1. thallium bismuth sulfide (#166), neutral Bi antisite on the Tl site (Bi_{Tl}), 28-atom cell, chemical potentials of the pure elements: DFT-LDA (remark: doubtful) formation enthalpy 0.69 eV
2. RuIr (P4/mmm), neutral H interstitial, 32-atom cell, Ir-rich: DFT (PBEsol) formation enthalpy 0.28 eV
3. HfWO4 (#123), neutral W antisite on the Hf site (W_{Hf}), 24-atom cell, chemical potentials of the pure elements: DFT (PBE) (remark: doubtful: it includes the strain energy of another functional's geometry) formation enthalpy 6.31 eV
4. PbCdTe2 (#166), neutral Cd vacancy (V_{Cd}), 28-atom cell, chemical potentials of the pure elements: MACE-MPA-0 (machine-learned potential) formation enthalpy 1.30 eV
5. barium antimonate (#162), neutral O vacancy (V_{O}), 27-atom cell, chemical potentials of the pure elements: SevenNet-0 (machine-learned potential) formation enthalpy 4.21 eV
6. SnSi4C5 (#160), neutral interstitial Li (Li_{i}), 30-atom cell, chemical potentials of the pure elements: r2SCAN meta-GGA (remark: doubtful: it includes the strain energy of another functional's geometry) formation enthalpy 2.13 eV
7. LaIr3 (C2/m), neutral C interstitial, 36-atom cell, Ir-rich: DFT (PBE) (remark: doubtful: it includes the strain energy of another functional's geometry) formation enthalpy 2.35 eV
8. Hf3ZrN4 (#123), neutral Zr vacancy (V_{Zr}), 32-atom cell, chemical potentials of the pure elements: DFT (PBEsol) (remark: doubtful: it includes the strain energy of another functional's geometry) formation enthalpy 2.98 eV
9. LiHg3 (#194), neutral Hg antisite on the Li site (Hg_{Li}), Hg-rich case, periodic cell with 24 atoms: PET-OMat-S (machine-learned potential) formation enthalpy 0.40 eV
10. Sn2SeS3, neutral S vacancy (V_{S}) in a sheet, 36-atom cell, chemical potentials of the pure elements: PET-OMat-S (machine-learned potential) formation enthalpy 1.43 eV
11. InAl2N2P (#156), neutral P antisite on the N site (P_{N}) (next to 1 Al), 24-atom cell, chemical potentials of the pure elements: DFT-LDA (remark: doubtful: it includes the strain energy of another functional's geometry) formation enthalpy 1.69 eV
12. Hf3Ge2 (#127), neutral interstitial B (B_{i}), Hf-rich case, periodic cell with 30 atoms: DFT (PBE) formation enthalpy -0.07 eV
13. MgCuAs (#129), neutral As self-interstitial (As_{i}), 24-atom cell, chemical potentials of the pure elements: MACE-MPA-0 (machine-learned potential) formation enthalpy 3.09 eV
14. La3AgGeS7 (#173), neutral La vacancy (V_{La}), 24-atom cell, chemical potentials of the pure elements: SevenNet-0+D3(BJ) (machine-learned potential) formation enthalpy 8.44 eV
15. delta-molybdenum mononitride (#186), neutral Mo vacancy (V_{Mo}) (site 2 of 2), Mo-rich case, periodic cell with 32 atoms: DFT (PBEsol) formation enthalpy 1.42 eV
16. MgCd5S3Se3 (P3m1), neutral O interstitial, 36-atom cell, from the pure elements: WC (remark: doubtful: it includes the strain energy of another functional's geometry) formation enthalpy -0.05 eV
17. zinc silicon nitride (#160), neutral Si antisite on the N site (Si_{N}) (next to 3 Si and 1 Zn), 28-atom cell, chemical potentials of the pure elements: SevenNet-l3i5 (machine-learned potential) formation enthalpy 4.30 eV
18. rock-salt lead telluride (#225), neutral Pb antisite on the Te site (Pb_{Te}), Te-rich case, periodic cell with 32 atoms: DFT (PBEsol) (remark: doubtful) formation enthalpy 2.86 eV
19. In4Sb3P (#215), neutral In antisite on the Sb site (In_{Sb}), 32-atom cell, chemical potentials of the pure elements: DFT-LDA (remark: doubtful: it includes the strain energy of another functional's geometry) formation enthalpy 1.09 eV
20. GeSiN2O (#4), neutral interstitial Li (Li_{i}), 30-atom cell, chemical potentials of the pure elements: r2SCAN meta-GGA (remark: doubtful: it includes the strain energy of another functional's geometry) formation enthalpy 0.66 eV
21. tungsten phosphide (#187), neutral P vacancy (V_{P}), W-rich case, periodic cell with 36 atoms: SevenNet-0 (machine-learned potential) formation enthalpy 1.28 eV
22. Zn6S5Se (#156), neutral Zn vacancy (V_{Zn}) (site 4 of 6), 36-atom cell, chemical potentials of the pure elements: MACE-MPA-0 (machine-learned potential) formation enthalpy 3.65 eV
23. Ga3PAs2 (#156), neutral Ga vacancy (V_{Ga}) (next to 1 As and 3 P), biaxial ε∥ = +0.5% in (0001) ({111} in cubic indices), 24 atoms/cell, μi from the pure elements: DFT (PBE) (remark: doubtful) formation enthalpy 3.67 eV
24. TiNbAl6 (#12), neutral Al vacancy (V_{Al}) (next to 8 Al, 1 Nb and 3 Ti), 24-atom cell, chemical potentials of the pure elements: DFT (PBEsol) formation enthalpy 2.80 eV